Simulation summary

Ti-W compound TiW7 (P4/mmm, tetragonal), (312) face
functional: DFT (r2SCAN)
work function Φ: 4.18 eV

Ac4Ni5Hf4Sn3Sb2F10 (P3m1)
functional: hybrid DFT (HSE06)
Young's modulus E from the HSE06 hybrid functional: 133 GPa
shear modulus (HSE06): 51 GPa
HSE06 bulk modulus: 111 GPa
specific acoustic impedance: 40.5 MRayl

Mn4CN (P4122, tetragonal)
functional: r2SCAN+rVV10
largest atomic magnetic moment: 3.20 μB
magnetisation μ_0M: 0.00 T
absolute spin polarisation at the Fermi level: 0.00 %
E(lowest non-FM order) − E(FM): -155 meV per magnetic atom

AgSbTe3 (P63/mmc, hexagonal)
functional: r2SCAN+rVV10
V/N: 29.5 Å³ per atom

InAs (indium monoarsenide), (100) face
functional: r2SCAN+rVV10
surface energy σ: 0.87 J/m^2
lab value: InAs (F-43m): surface energy = 0.43 J/m² (single crystal, (110) face, indentation)

Sr3GeO5 (P4/ncc, tetragonal), spin polarisation off
functional: DFT (r2SCAN)
formation enthalpy: -2.79 eV atom⁻¹

Y2VMnC3 (yttrium vanadium manganese carbide) (C2/m, monoclinic), (10-1) face
functional: DFT (r2SCAN)
work function Φ: 3.03 eV

FeMoO3 (P63/mmc)
functional: r2SCAN+U
formation enthalpy: -1.81 eV atom⁻¹

Mn-Au-Zn compound MnAu6Zn (Cm, monoclinic)
functional: DFT (r2SCAN)
V/N: 16.8 Å³ per atom

AlSiAsTe(311) surface (F-43m, cubic)
functional: DFT (r2SCAN)
remark: may be polar
surface energy σ: 0.27 J/m^2

Nb3B (niobium boride) (Cmcm, orthorhombic)
functional: DFT (r2SCAN)
V/N: 15.1 Å³ per atom

Na9Fe4Mo5O24(PO4) (R3m, rhombohedral)
functional: r2SCAN+U
largest atomic magnetic moment: 3.84 μB
magnetisation μ_0M: 0.00 T
E(lowest non-FM order) − E(FM): -211 meV per magnetic atom

LiCeO2 (lithium cerium oxide) (P4/mmm, tetragonal)
functional: DFT (r2SCAN)
total magnetic moment per atom: 0.00 μB per atom

ScZrF7 (scandium zirconium fluoride) (Cmcm, orthorhombic)
functional: r2SCAN+rVV10
ρ_calc: 3.21 g/cm³
decomposition energy (negative if stable): 60 meV per atom
atomization energy per atom: 5.94 eV atom⁻¹

MgGa2As2 (magnesium gallium arsenide) (R-3m, rhombohedral)
functional: r2SCAN+rVV10
total magnetic moment per atom: 0.00 μB per atom

VPdCuP2 (vanadium palladium copper phosphide) (Pmm2, orthorhombic)
functional: r2SCAN+rVV10
remark: the magnetic order is undecided
total magnetic moment per atom: 0.00 μB per atom

TlBa2Hf2TaO9 (P-3m1)
functional: hybrid DFT (HSE06)
calculated bandgap energy: 3.41 eV

AsF5 (P63/mmc)
functional: diffusion Monte Carlo on cohesion (with LDA's fixed nodes, against r2SCAN+rVV10)
change in cohesive energy on going from DFT to diffusion QMC: -0.01 eV atom⁻¹

Na2V6O15 (sodium vanadium oxide) (P21/m, monoclinic), element: Na
functional: r2SCAN+U
binding energy averaged over all Na atoms in the crystal: 3.57 eV atom⁻¹
average voltage for complete sodium deintercalation: 3.57 V
ΔV/V_0 on Na insertion (V_0 = volume of the Na-free host): 2.9 %
energy above the convex hull of competing phases for the host emptied of all sodium: 30 meV per atom
largest strain induced by complete sodium deinsertion: 3.0 %

CoMn2S3 (Cc)
functional: r2SCAN+rVV10
formation enthalpy: -0.88 eV atom⁻¹

MnGa3O6 (manganese gallium oxide) (P-1, triclinic)
functional: r2SCAN+U
V/N: 10.7 Å³ per atom

YCoC (yttrium cobalt carbide) (Cmcm, orthorhombic)
functional: DFT (r2SCAN)
largest atomic magnetic moment: 1.14 μB
magnetisation μ_0M: 0.00 T
absolute spin polarisation at the Fermi level: 0.00 %
E(lowest non-FM order) − E(FM): -20 meV per magnetic atom

Ag2CuO(SeO3) (Pc, monoclinic)
functional: r2SCAN+rVV10
formation enthalpy: -0.60 eV atom⁻¹

Ti3Nb2Fe7 (P-3m1), double counting: fixed, bands: r2scan, kelvin: 600
functional: r2SCAN+DMFT at 600 K with a fixed double counting, paramagnetic
DMFT spectral gap in the paramagnetic state: 0.0 eV
largest long-time local moment (z component, paramagnetic DMFT): 0.63 μB
maximum DMFT instantaneous local moment √⟨m_z²⟩: 1.91 μB